MnMoO3(SeO3)·H2O (space group P-1) by r2SCAN+U shifted to the HSE06 gap → refractive index for 589 nm light polarised at an angle of 51° to the a-axis 1.97, refractive index for 589 nm light polarised at an angle of 42° to the a-axis 2.13, refractive index for 589 nm light polarised at an angle of 41° to the b-axis 2.21
Zr₃PN₆ (space group Cmc2₁) by r2SCAN meta-GGA → shear modulus 96.1 GPa, E 250 GPa, Poisson's ratio ν 0.30, density 5.56 g/cm3, K 207 GPa, universal anisotropy 0.61
BaAtCl (space group Pnma) by r2SCAN+rVV10 → avg. Bader vol. (Ba) 27.2 Å³, avg. Bader vol. (At) 49.7 Å³, avg. Bader vol. (Cl) 30.4 Å³
Sc₂GaF₉ (space group P3̄m1) by r2SCAN meta-GGA → average Sc Bader charge 2.29 e, average Ga Bader charge 2.25 e, average F Bader charge -0.76 e
MgAu2Ga3 (space group Immm) by r2SCAN meta-GGA → spectral reflectance R(λ) at 450 nm 68 %, spectral reflectance R(λ) at 550 nm 68 %, spectral reflectance R(λ) at 633 nm 69 %, spectral reflectance R(λ) at 650 nm 69 %
Cr₃RhAs₄ (space group P2/m) by r2SCAN meta-GGA → nearest-neighbour bond length d(Rh–As) 2.53 Å, nearest-neighbour bond length d(Cr–As) 2.54 Å
Ti₂AlSi₂ (space group P4/mbm) by r2SCAN meta-GGA → Ti-3d N(EF) per eV per Ti atom 1.02, Al-3p N(EF) per eV per Al atom 0.12, Si-3p N(EF) per eV per Si atom 0.087
Sr2Ag2USe5 (space group C2/m) by r2SCAN+rVV10 → E_f -1.5 eV/atom
CaB₆ (space group Pm3̄m) by r2SCAN meta-GGA → Ca-3d N(EF) per eV per Ca atom 0.025, B-2p N(EF) per eV per B atom 0.013
CrPSeS3 (space group C2/m) by r2SCAN+rVV10 → mean Cr spin magnetic moment including the spin polarization it induces 3 μ_B
Tl₂InPaTe₄ (space group P2/m) by r2SCAN+rVV10 → average Tl Bader charge 0.46 e, average In Bader charge 0.68 e, average Pa Bader charge 1.82 e, average Te Bader charge -0.86 e
MgZr₆Zn₂ (space group C2/m) by r2SCAN meta-GGA → bare plasma frequency ωpl 2.84 eV, RMS Fermi velocity 2.78 ×10⁵ m/s, resistivity–mean free path product (ρλ) 18.4 ×10⁻¹⁶ Ω m², min. plasma freq. 2.64 eV, largest intraband plasma frequency 3.02 eV, product of bulk resistivity and mean free path (ρ0λ) along the optimal axis 16.8 ×10⁻¹⁶ Ω m²
Rb4KPu3O12 (space group Im-3m) by r2SCAN meta-GGA → distance to the convex hull 0.0 meV per atom, cohesion energy 4.86 eV/atom, density 6.49 g/cm3, energy of formation including the spin-orbit interaction -2.549 eV/atom
Zr2WSi2 (space group P4/mbm) by r2SCAN meta-GGA → ρ × λ (worst axis) 33.5 ×10⁻¹⁶ Ω m²
Ag₈SeS₂ (space group C2/m) by r2SCAN meta-GGA → wavelength of the dip in reflectivity 390 nm, dip reflectance 32 %
La₆Pt₂N (space group P2₁/c) by r2SCAN meta-GGA → electric field gradient Vzz at N -0.73 ×10²¹ V/m², ηQ(N) 0.02, magnitude of the N quadrupole coupling constant 0.363 MHz, max. NQR freq. (N) 0.274 MHz
CaMg₂Ag₂Sn₂ (space group R3̄m) by r2SCAN meta-GGA → nearest-neighbour bond length d(Ag–Sn) 2.81 Å, nearest-neighbour bond length d(Mg–Ag) 2.84 Å, nearest-neighbour bond length d(Ca–Sn) 3.33 Å
MnNBr₃ (space group C2/m) by r2SCAN+U+rVV10 → dNN(N–N) 1.09 Å, nearest-neighbour bond length d(Mn–Br) 2.44 Å
LaU₂O₆ (space group P2₁) by r2SCAN+U → theoretical smallest valence-to-conduction band separation at the same k-point 0.69 eV, theoretical band gap in the presence of spin-orbit coupling 0.50 eV
Mg2InMoO6 (space group P1) by r2SCAN+U → magnetization 0.10 T
Ag₅ZnGa₂ (space group Immm) by r2SCAN meta-GGA → electric field gradient Vzz at Zn -1.25 ×10²¹ V/m², ηQ(Zn) 0.40, magnitude of the Zn quadrupole coupling constant 3.69 MHz, max. NQR freq. (Zn) 1.08 MHz, electric field gradient Vzz at Ga 4.30 ×10²¹ V/m², ηQ(Ga) 0.27
NaTlUSe₃ (space group P2₁/m) by r2SCAN+rVV10 → V/N 28 Å³ per atom
Hf₆PdSe₂ (space group P6̄2m) by r2SCAN meta-GGA → CIELAB lightness L* 80, CIE 1976 a* coordinate -2, CIELAB b* 6, CIELAB chroma C* 6
Pt₅Zn (space group Cmmm) by r2SCAN meta-GGA → spectral reflectance R(λ) at 450 nm 67 %, spectral reflectance R(λ) at 550 nm 71 %, spectral reflectance R(λ) at 633 nm 72 %, spectral reflectance R(λ) at 650 nm 73 %
Fr2KMnF6 (space group I4/mmm) by r2SCAN+U → magnetization 0.24 T
HfTi₂GaC (space group P4/mmm) by r2SCAN meta-GGA → magnitude of the Ti spin magnetic moment with spin-orbit coupling 0.25 μ_B, total spin magnetic moment with spin-orbit coupling 0.93 μB per formula unit
LiZn(CO₃)(OH) (space group Pmn2₁) by r2SCAN meta-GGA → bulk modulus K 61 GPa
Mg₂RhSi₃ (space group P6₃/mmc) by r2SCAN meta-GGA → electric field gradient Vzz at Rh 7.38 ×10²¹ V/m², ηQ(Rh) 0.00, electric field gradient Vzz at Si -3.87 ×10²¹ V/m², ηQ(Si) 0.64
BaCuMg₂Se₄ (space group Cmcm) by r2SCAN meta-GGA → absorptive part of the interband relative permittivity at 3 eV 0.44, absorptive part of the interband relative permittivity at 5 eV 8.9
YNiGa₂ (space group Cmcm) by r2SCAN meta-GGA → nearest-neighbour bond length d(Ni–Ga) 2.46 Å, nearest-neighbour bond length d(Y–Ni) 2.86 Å
Ba₃CdTc₂O₉ (space group P3̄m1) by r2SCAN meta-GGA → V/N 14 Å³ per atom
NbRhTe₂ (space group P2₁/c) by r2SCAN+rVV10 → ρ × λ (worst axis) 153 ×10⁻¹⁶ Ω m²